rev-vdW-DF2 run on hydroxylated (-111) surface of monoclinic HfO2 with 2.3 terminal OH/nm² and 2.3 bridging OH/nm², band of the symmetric Hf-O stretch of OH bonded to two Hf (mixed with the bend of OH bonded to two Hf; Hf-O stretch of OH bonded to two Hf; 2 modes per cell) at the reacting site before the step O-H* + O-HfCl3* → (O)2HfCl2* + HCl (earlier: HfCl4 binds at O-H and loses Cl as HCl), 1.3 nm² cell finished: mean bond distance of the stretching bonds = 2.121 Å
DFT (r2SCAN) run on amorphous In-Zn oxide (In:Zn = 1:1), O atom (neighbours Zn at 1.94 Å (which has 4 O), Zn at 2.02 Å (4 O), In at 2.17 Å (6 O), In at 2.47 Å (4 O); 3.9 Å from the defect) at an O vacancy holding one H (charge -1; as H on metal; the missing O was bonded to 1 In and 2 Zn; nearest metals Zn at 1.7 Å, In at 1.9 Å, Zn at 2.0 Å, Zn at 3.1 Å and Zn at 3.4 Å) (remark: not checked against measurements; a learned potential made the glass; it may ionize in a larger cell; metals trap two of the electrons, and in HSE06 such forms are almost never as stable as charge +1; without the cell's charged background, about 0.2 eV higher per unit of positive charge; with the core hole its sign may differ) finished: O 1s BE shift (initial state only) vs. mean O BE of the defect-free film = -0.33 eV, change in the atom's initial-state O 1s binding energy on introducing the defect = -0.43 eV
hybrid DFT (HSE06) run on alpha-quartz SiO2, F at an interstitial site (F(i)), net spin 0 μB at charge +1 and 1 μB at charge 0, in a metastable form at charge 0 (remark: the same atoms are lower as another defect; a lower electronic state was found; such values missed their lab check) finished: structural relaxation energy of the q = +1 state from the atomic positions of the q = 0 state = 2.35 eV, mean number of phonons emitted (Huang–Rhys factor) on relaxing in charge state +1 from the charge 0 geometry = 30, effective vibrational energy ħΩ of the charge +1 state along the +1/0 configuration coordinate = 73 meV, structural relaxation energy of the q = 0 state from the atomic positions of the q = +1 state = 4.68 eV, mean number of phonons emitted (Huang–Rhys factor) on relaxing in charge state 0 from the charge +1 geometry = 98, effective vibrational energy ħΩ of the charge 0 state along the +1/0 configuration coordinate = 46 meV
DFT (r2SCAN) run on amorphous In-Ga-O with In:Ga = 1:1, O atom (bonded to 3 Ga; 2.59 Å from the defect) at interstitial H (charge -1; as a hydroxyl; nearest metals Ga at 2.4 Å, In at 2.5 Å, In at 2.6 Å, Ga at 2.6 Å and Ga at 2.8 Å) (remark: such values missed their lab check; a learned potential made the glass; it may ionize in a larger cell; metals trap two of the electrons, and in HSE06 such forms are almost never as stable as charge +1; includes a lasting rearrangement of the glass) finished: ¹⁷O quadrupolar coupling constant C_Q = 5.90 MHz, asymmetry parameter η of the electric field gradient tensor = 0.58
DD-PBE0 on HSE06 geometries run on hafnon (HfSiO4), complex formed by a substitutional Al impurity at the Si site and a Si-on-Hf antisite defect (Al(Si)–Si(Hf)), charge -2, spin 1/2, about C1 symmetry, nucleus: Si with 3 O at 1.67 to 1.77 Å, part of the defect and with the most spin finished: N↑ − N↓ in the atom's Voronoi cell = 0.626 electrons
r²SCAN+rVV10//rev-vdW-DF2 run on reaction NiCp(NO)* → Ni(cyclo[CCHCHCHCH])(NO)* + H* on Ni-terminated δ-Ni2Si(100) (axes b < a < c) precovered with 2.9 N(CH3)2 per nm², 1.05 nm² cell (remark: the same calculation in rev-vdW-DF2 missed its lab check on clean surfaces' barriers; the layer rearranges into a higher form than its reference, and a lower one may exist; an adsorbate's ring lies on the surface, and has nearly left its metal; the surface itself rearranges) finished: activation energy from the adsorbed reactant = 1.08 eV
harmonic transition-state theory on optB88-vdW//rev-vdW-DF2 run on breakdown of Al(CH3)3* into Al(CH3)2* and CH3* on an Mo(321) surface carrying a preadsorbed Br layer of 6.3 atoms per nm², 1.11 nm² cell (remark: the same calculation in rev-vdW-DF2 missed its lab check on clean surfaces' barriers; an adsorbed state may be short-lived; may be too fast, as any rise to the separated fragments isn't counted) finished: 200 °C forward rate constant, log10(k/s⁻¹) = 11.1, 300 °C forward rate constant, log10(k/s⁻¹) = 11.5, 400 °C forward rate constant, log10(k/s⁻¹) = 11.8
hybrid DFT (HSE06) run on HfZrO4 in Pc, N on O's site, on the O site with 2 Hf + 2 Zr neighbours at a mean 2.19 Å, and after taking an electron on the O site with 2 Hf + 2 Zr neighbours at a mean 2.19 Å, net spin 0 μB at charge +5 and 1 μB at charge +4, in a metastable form at charge +4 (remark: it has rearranged away from the named sites; one charge is never the lowest (negative U); an unsure charge correction; a lower structure may be missing; such values missed their lab check) finished: structural relaxation energy of the q = +5 state from the atomic positions of the q = +4 state = 1.35 eV, mean number of phonons emitted (Huang–Rhys factor) on relaxing in charge state +5 from the charge +4 geometry = 58, effective vibrational energy ħΩ of the charge +5 state along the +5/+4 configuration coordinate = 19 meV, structural relaxation energy of the q = +4 state from the atomic positions of the q = +5 state = 1.21 eV, mean number of phonons emitted (Huang–Rhys factor) on relaxing in charge state +4 from the charge +5 geometry = 50, effective vibrational energy ħΩ of the charge +4 state along the +5/+4 configuration coordinate = 20 meV
ωB97M-V/SMD//B3LYP-D4 run on aqueous cleavage of the Hf-O bond of Hf(OH)3-OAl(OH)2(H2O) (a cluster model of doped or mixed HfO2) by H3PO4, 3 further explicit waters, etchant at 1 mol/L, a path on which the metal first binds the new group (remark: this method missed its lab check; the metal has fewer neighbors than in many solids, so may react far more easily than its film; the metal may hold too few waters; ωB97M-V's barriers on metals are below measured ones; forms with a further bridge, which can be much lower, were left out) finished: contribution of the gas-phase electronic energy to Δ‡G at T = 25 °C = 16.6 kJ/mol, continuum solvation contribution to the Gibbs energy of activation at 25 °C = 24.8 kJ/mol, ΔZPE term of the free-energy barrier ΔG‡ at 25 °C = -2.3 kJ/mol, entropic contribution (−TΔS‡) to the Gibbs free energy of activation at 25 °C = 4.6 kJ/mol
r²SCAN+rVV10 run on a single W adatom on Ru(0001) with Cr in a quarter of its top layer (remark: this method missed its lab check on metal adatoms; the added element's arrangement is assumed) finished: atomic adsorption energy with respect to the isolated atom (negative means binding) = -6.980 eV
DD-RSH-CAM run on ordered Ga0.5Al0.5Sb in P-4m2, substitutional Ru impurity at the Ga site (Ru(Ga)), an ordered alloy finished: distance between Ru and its nearest neighbor Sb in the -2 charge state = 2.61 Å, magnitude of the Ru displacement from its lattice site for defect charge -2 = 0.01 Å
r²SCAN molecular dynamics run on GaSb in F-43m, antimony recoil atom, bonded to 4 Ga, 144-atom cell at 0 K, kicked along [0.75 0.4 1], 54° from pointing at a bonded neighbour, on a line that passes 1.4 Å from the Sb atom 4.1 Å ahead, one trajectory after a recoil of 13.1 eV finished: kinetic energy of the primary knock-on atom at 7.68 fs = 12.63 eV, kinetic energy of the primary knock-on atom at 10.19 fs = 12.32 eV, kinetic energy of the primary knock-on atom at 15.32 fs = 11.58 eV, kinetic energy of the primary knock-on atom at 23.34 fs = 10.44 eV, kinetic energy of the primary knock-on atom at 34.66 fs = 9.26 eV, kinetic energy of the primary knock-on atom at 53.19 fs = 6.86 eV
binary-encounter-Bethe (BEB) theory on G0W0 levels//ωB97X-D3(BJ) run on gaseous BMe2(OAc), name: (acetato)dimethylborane (remark: not checked against measurements) finished: total electron impact ionisation cross-section at 12 eV = 0.116 Å², total electron impact ionisation cross-section at 15 eV = 1.30 Å², total electron impact ionisation cross-section at 20 eV = 4.64 Å², total electron impact ionisation cross-section at 30 eV = 9.92 Å², total electron impact ionisation cross-section at 50 eV = 14.5 Å², total electron impact ionisation cross-section at 70 eV = 15.7 Å²
r²SCAN+rVV10 run on hydroxylated wurtzite ZnO(0001), with 5.6 bridging OH per nm², C atom (in C10H14InO4; bonded to H and 2 C; one of 2 alike) of the adsorbed product of the step O-H* + In(acac)3 → O-In(acac)2* + Hacac, coverage 0.92 per nm² (remark: the slab has an unscreened polarization field; the product may have lower forms) finished: interatomic distance between bonded C and H atoms = 1.08 Å, C–C bond length = 1.41 Å, height h above the top non-H atom of the adsorbate-free slab = 3.0 Å
G0W0@ωB97X-D3(BJ)//ωB97X-D3(BJ) run on gaseous Hf(OH)4, name: tetrahydroxohafnium (remark: not checked against measurements) finished: ionization energy of occupied level 1, counted from the highest, degenerate levels grouped = 11.3 eV, ionization energy of occupied level 2, counted from the highest, degenerate levels grouped = 11.9 eV, ionization energy of occupied level 3, counted from the highest, degenerate levels grouped = 12.5 eV, ionization energy of occupied level 4, counted from the highest, degenerate levels grouped = 16.6 eV, ionization energy of occupied level 5, counted from the highest, degenerate levels grouped = 17.1 eV, ionization energy of occupied level 6, counted from the highest, degenerate levels grouped = 30.0 eV
G₀W₀@r²SCAN + r²SCAN relaxation energies run on ordered Mg0.125Zn0.875Se in F-43m, B at an interstitial site (B(i)), an ordered alloy (remark: a lower state may be missing; the host's gap may be too narrow; not converged with the cell's size; not checked against measurements) finished: transition level ε(0/-) measured from the VBM = 2.54 eV
r²SCAN-D4/SMD//B3LYP-D4 run on Hf–N bond cleavage in Hf(OH)3-NHHf(OH)3 (a cluster model of an oxidized hafnium nitride surface) by OH⁻ in aqueous solution, 3 further explicit waters, etchant at 1 mol/L, hydrolysis (remark: this method missed its lab check; the change with temperature is unreliable; the metal has fewer neighbors than in many solids, so may react far more easily than its film; the metal may hold too few waters; ωB97M-V's barriers on metals are below measured ones; forms with a further bridge, which can be much lower, were left out) finished: log10 of the Eyring rate constant per bond (s⁻¹) at 80 °C and 1 M etchant = 5.1
DFT (PBEsol) run on B atom at the Cu/Ta2N coincidence interface with Cu(111) parallel to Ta-terminated trigonal Ta2N(0001), one solute atom per 0.72 nm², matched at 13:9 surface cells, rotated by 13.9°, Ta2N strained by -1.2% and -1.2% (remark: not checked against measurements; an idealized interface, with no sites tried inside the Ta2N) finished: ΔE_seg for the lowest-energy segregation site, bulk Cu interstitial reference (negative = attractive) = -1.51 eV
hybrid DFT (HSE06) run on O vacancy with added H and Cl near the interface of nitrided SiO2 on the polar faces of 4H-SiC, 0.9 Å into the amorphous SiO2 from interface 1, the Si face, (0001), of 4H-SiC against nitrided SiO2 (remark: one site in one model; shallow levels aren't counted) finished: stable charge state across the 4H-SiC band gap = 0.00 e
optB86b-vdW run on bilayer of MoSiGeN4 (N-Si-N-Mo-N-Ge-N from the bottom) on MoSi2N4 midway between AbBcBbA BcCaCcB and AbBcBbA CaAbAaC stacking, sites lettered from the bottom, anions in capitals, strained to a common lattice (remark: not checked against measurements) finished: energy vs. the AbBcBbA BcCaCcB stacking = 12.43 meV per unit cell, interlayer distance between facing atomic planes = 3.068 Å, electrostatic potential jump from the vacuum below to the vacuum above = -569.4 mV
DFT (r2SCAN) run on zinc-blende BN, complex formed by a substitutional Be impurity at the B site and H at an interstitial site (Be(B)–H(i)), charge 0, atom: N with 1 H at 1.02 Å and 3 B at 1.56 to 1.57 Å, 1.0 Å from the defect finished: net Bader charge on N in the ground state = -1.90 e, shift in the QTAIM atomic charge of N from its value in the defect-free crystal = 0.29 e
HSE06//r²SCAN+rVV10 run on GaN(10-10) terminated by one NH2 per top Ga and one H per top N, after NH2→F substitution of 2.0 per nm², reaction NH2(surface) + 1/2 F2(g) → F(surface) + 1/2 N2(g) + H2(g), 0.99 nm² cell (remark: not checked against measurements) finished: coverage-averaged reaction energy, 0 → this coverage = -2.80 eV
rev-vdW-DF2 run on cleavage of Al(CH3)ClI* into Al(CH3)Cl* and I* on Al/Cu-terminated η2-CuAl(001) (setting with b shortest and a longest) (remark: this method missed its lab check) finished: activation energy from the adsorbed reactant = 0.42 eV, TS energy vs. gas-phase reactant = -1.72 eV
r²SCAN on a learned potential's geometries run on additional Cl atom in a-Ti35Al15N50, mean over cells (remark: a learned potential made the glass; too high, as those sites weren't relaxed in DFT) finished: median energy of the non-lowest sites above the most stable = 3.71 eV